Calculated properties

CN/Cu(111) adsorption system by RPBE//rev-vdW-DF2 (remark: the same calculation in rev-vdW-DF2 missed its lab check) → formation energy (against CH4(g), NH3(g) and H2(g)) 3.12 eV